{"compound": "corundum (Al2O3)", "system": "W replacing Al (W_Al), net spin 1 μB at charge -2 and 0 μB at charge -3", "method": "HSE06", "remark": "one charge is never the lowest (negative U); a lower state was found; such values missed their lab check", "relaxation energy (charge -2, from the geometry of charge -3) [eV]": 1.73, "relaxation energy (charge -3, from the geometry of charge -2) [eV]": 1.58}
{"compound": "anatase TiO2", "space_group": "I41/amd", "system": "N on O's site, net spin 0 μB at charge +5 and 1 μB at charge +4", "method": "HSE06", "remark": "it has rearranged away from the named sites; one charge is never the lowest (negative U); from an extrapolated curve; such values missed their lab check", "relaxation energy (charge +4, from the geometry of charge +5) [eV]": 1.52, "Huang Rhys factor (charge +4, from the geometry of charge +5)": 34}